First-principles data

Compound, Space group, System, Theory, Remark, Result
Rb4 S1 Se4 Te1, "Cm, monoclinic", "(100)-plane biaxial strain: +2.4%, cell clamped out of plane", DFT (PBEsol), -, strain-induced change in total energy 3.826 meV per atom; avg. in-plane stress (+ = tension) 0.756 GPa
Al1 Bi2 Ga1, "Pmm2, orthorhombic", under biaxial strain of +3% in the (001) plane, DFT (PBEsol), doubtful, strain-induced change in total energy 10.16 meV per atom
C5 Ca4 Fe1 Ni2, "C2/m, monoclinic", "(001)-plane biaxial strain: +3%, cell clamped out of plane", MACE-MPA-0 (machine-learned potential), not the ground state, strain-induced change in total energy 13.34 meV per atom; avg. in-plane stress (+ = tension) 4.148 GPa
WNi5Al4, P4/mmm, -3% biaxial strain in the (001) plane, HSE06 hybrid DFT, doubtful, strain-induced change in total energy 11.19 meV per atom
NiAl2, C2/m, "+1.5% biaxial strain in the (100) plane, other dimensions held", PET-MAD-S 1.6 (machine-learned potential), -, strain-induced change in total energy 5.128 meV per atom; avg. in-plane stress (+ = tension) 3.927 GPa
Cs2 I6 Li1 Y1, "Fm-3m, cubic", [110] axis strained uniaxially by +1%, r2SCAN meta-GGA, -, strain-induced change in total energy 0.245 meV per atom; σ_uniaxial (tensile > 0) 0.201 GPa
In4 Se3, "Pnnm, orthorhombic", +5.4% [010]/[001] shear strain, PET-MAD-S 1.6 (machine-learned potential), -, strain-induced change in total energy 6.002 meV per atom; shear stress 1.245 GPa
Mg2 N4 Si1 Sn1, "I-4, tetragonal", under biaxial strain of -1.5% in the (001) plane, PBEsol+D3, -, strain-induced change in total energy 2.054 meV per atom; avg. in-plane stress (+ = tension) -1.833 GPa
As1 Ga2 In2 N3, "P3m1, trigonal", [0001] axis strained uniaxially by +0.8%, PET-OMAD-S (machine-learned potential), -, strain-induced change in total energy 0.576 meV per atom; σ_uniaxial (tensile > 0) 1.386 GPa
Fe7Ni2, P-3m1, "+3.6% biaxial strain in the (0001) plane, other dimensions held", MEAM (force field), -, strain-induced change in total energy 35.47 meV per atom; avg. in-plane stress (+ = tension) 12.31 GPa
Al1 Au2 Ga1 Y1, "P4/nmm, tetragonal", under biaxial strain of +1.6% in the (001) plane, PET-MAD-S 1.6 (machine-learned potential), -, strain-induced change in total energy 3.269 meV per atom; avg. in-plane stress (+ = tension) 1.712 GPa
epsilon-Co, "P4132, cubic", under biaxial strain of -3.6% in the (001) plane, MACE-MPA-0 (machine-learned potential), -, strain-induced change in total energy 31.26 meV per atom; avg. in-plane stress (+ = tension) -13.10 GPa
Ge1 Se2, "I-42d, tetragonal", under biaxial strain of -1% in the (110) plane, MACE-MPA-0 (machine-learned potential), -, strain-induced change in total energy 0.543 meV per atom; avg. in-plane stress (+ = tension) -0.304 GPa
Mo2 S5 Te3 W2, "P3m1, trigonal", [11-20] axis strained uniaxially by -0.8%, rev-vdW-DF2, -, strain-induced change in total energy 0.808 meV per atom; σ_uniaxial (tensile > 0) -1.501 GPa
C3 Nb1 Ti2 W1, "Cm, monoclinic", "(001)-plane biaxial strain: +2.4%, cell clamped out of plane", DFT (PBEsol), -, strain-induced change in total energy 20.99 meV per atom; avg. in-plane stress (+ = tension) 11.75 GPa
Fe2 In1 Y2, "Cmmm, orthorhombic", "(010)-plane biaxial strain: +1.6%, cell clamped out of plane", SevenNet-l3i5 (machine-learned potential), -, strain-induced change in total energy 4.957 meV per atom; avg. in-plane stress (+ = tension) 2.266 GPa
Hg5Se4Te, P3m1, -1% uniaxial strain along [0001], Stillinger-Weber (force field), -, strain-induced change in total energy 0.510 meV per atom; σ_uniaxial (tensile > 0) -0.553 GPa
rutile MgF2, P42/mnm, -3% biaxial strain in the (001) plane, r2SCAN meta-GGA, -, strain-induced change in total energy 14.23 meV per atom; avg. in-plane stress (+ = tension) -6.812 GPa
Ga6AlAs6Sb, R3m, +1.5% biaxial strain in the (11-20) plane, r2SCAN meta-GGA, -, strain-induced change in total energy 4.673 meV per atom; avg. in-plane stress (+ = tension) 2.157 GPa
C31H19N3, Cc, "-1.5% biaxial strain in the (001) plane, other dimensions held", PET-OMAD-S+D3(BJ) (machine-learned potential), -, strain-induced change in total energy 0.324 meV per atom; avg. in-plane stress (+ = tension) -0.430 GPa
Cd1 Pb4 S3 Se2, "I4/mmm, tetragonal", [001] axis strained uniaxially by +1.2%, r2SCAN meta-GGA, -, strain-induced change in total energy 0.974 meV per atom; σ_uniaxial (tensile > 0) 0.983 GPa
Ni1 Pd2 Sn4, "Cm, monoclinic", "(010)-plane biaxial strain: -4.5%, cell clamped out of plane", MACE-MPA-0 (machine-learned potential), -, strain-induced change in total energy 61.44 meV per atom; avg. in-plane stress (+ = tension) -12.52 GPa
MoRh6Ga, P4/mmm, +2.4% uniaxial strain along [100], SevenNet-0 (machine-learned potential), -, strain-induced change in total energy 3.605 meV per atom; σ_uniaxial (tensile > 0) 3.184 GPa
Ag2 Se1 Si1 Te2, "Cmc21, orthorhombic", under biaxial strain of -0.8% in the (100) plane, PET-OMat-S+D3(BJ) (machine-learned potential), -, strain-induced change in total energy 0.487 meV per atom; avg. in-plane stress (+ = tension) -0.328 GPa